{"formula": "reaction Mo(C6H6)* → Mo(cyclo[CCHCHCHCHCH])* + H* on Si-terminated tetragonal MoSi2(112)", "xc": "harmonic transition-state theory on optB88-vdW//rev-vdW-DF2", "remark": "the same calculation in rev-vdW-DF2 missed its lab check on barriers", "log10 of the forward rate constant in s⁻¹ (200 °C)": -5.7, "log10 of the forward rate constant in s⁻¹ (300 °C)": -2.4, "log10 of the forward rate constant in s⁻¹ (400 °C)": -0.1, "log10 of the backward rate constant in s⁻¹ (300 °C, per site at unit coverages)": -4.2}